Computed values

reaction Al(C2H5)2(Cp)* → Al(C2H5)(Cp)* + C2H5* on Al-terminated NiAl(100) by optB88-vdW//rev-vdW-DF2 (remark: the same calculation in rev-vdW-DF2 missed its lab check) => transition-state energy referenced to the vapor-phase reactant -2.56 eV
F-43m InP host with mercury incorporated at 1.56% of the indium lattice positions (3.1×10²⁰ cm⁻³), ordered neutral dopants, r2SCAN+rVV10 lattice parameters of the pristine host, spin-orbit coupling neglected by r2SCAN (remark: the same calculation in HSE06 missed its lab check) => computed change in the gap between the host-like VBM and CBM on doping -0.062 eV
β-gallium(III) oxide (No. 12), (Li_Ga + Ti_Ga) complex, global-minimum configuration found for each charge state by r2SCAN (remark: the supercell may bias an open shell's anisotropy; not checked against measurements) => rate of change of formation energy with (001) in-plane biaxial tensile strain at charge 0 -72 meV/%, strain coefficient of the formation energy for uniaxial stress along [100], tension positive, charge state q = 0 -46 meV/%
cubic carbon (C) (No. 227), Ag_C defect, charge +1, spin 1, about C3v symmetry, nucleus: C with 4 C at 1.52 to 1.55 Å, 2.27 Å from the atom with the most spin, mean of 6 alike by DD-PBE0 on HSE06 geometries => ¹³C Fermi contact term a 16.2 MHz, dipolar ¹³C hyperfine coupling constant T (A∥ = a_iso + 2T) 2.37 MHz, atomic spin population (Voronoi partitioning) 0.036 electrons
originally adsorbate-free Si(111) in the (2×2) adatom/rest-atom reconstruction, with 3.9 F nm⁻² added by adsorption, reaction F(g) → F(surface), lateral cell area of 1.53 nm² by HSE06//r2SCAN+rVV10 (remark: r2SCAN+rVV10 missed its lab check on metals) => avg. reaction energy, zero to current coverage -5.59 eV
monoclinic HfO2 (P21/c), Sn on Hf's site next to W on Hf's site, charge -1, spin 1/2, about C1 symmetry, nucleus: O with 3 Hf at 2.12 to 2.19 Å and 1 Sn at 2.33 Å, 5.57 Å from the atom with the most spin by HSE06 (remark: this charge is never the stable one; may be spin-contaminated) => ¹⁷O isotropic hyperfine coupling constant 96.7 MHz, ¹⁷O dipolar hyperfine coupling T (A∥ = a_iso + 2T) 10.9 MHz, ¹⁷O CQ -0.75 MHz, η_EFG 0.30, atomic spin population (Voronoi partitioning) -0.087 electrons, local s-channel spin population (PAW-sphere projection) -0.011 electrons
4H-silicon carbide, (C_Si + P_Si) complex, 4H polytype, charge 0, spin 1/2, on the quasi-cubic site of Si and the quasi-cubic site of Si, about C1 symmetry, nucleus: C with 1 C at 1.56 Å and 3 Si at 1.89 to 1.95 Å, 1.56 Å from the atom with the most spin by r2SCAN on HSE06 geometries (remark: this charge is never the stable one; in a test radical the isotropic part was over 25% off the all-electron value) => ¹³C Fermi contact term a -20.3 MHz, dipolar ¹³C hyperfine coupling constant T (A∥ = a_iso + 2T) 0.93 MHz
atomic H on Cl-precovered Rh(211) (5.6 Cl/nm²), simulation cell of 1.07 nm² in the surface plane by optB88-vdW//rev-vdW-DF2 (remark: the same calculation in rev-vdW-DF2 missed its lab check on clean surfaces) => formation energy referenced to gas-phase H2 -0.34 eV, weakening of adsorption relative to the clean surface (positive if weaker) 0.18 eV